Si(ads) on IrAl(110), Al/Ir-terminated was studied in RPBE//rev-vdW-DF2 (remark: the same calculation in rev-vdW-DF2 missed its lab check), where its formation energy w.r.t. SiH4(g) + H2(g) equals -0.62 eV.
Within DD-PBE0, a substitutional fluorine impurity (F_O) in low-density (5.24 g cm⁻³) amorphous InGaZnO4 (site: O, original coordination: 2 Ga (1.82, 1.89 Å) + 1 Zn (2.03 Å), Fermi level: CBM, reference states: ½F2 and ½O2) (remark: a learned potential made the glass; not checked against measurements; one site in one model; includes a lasting rearrangement of the glass) is found to have an energy of formation for charge state -1 of -0.17 eV.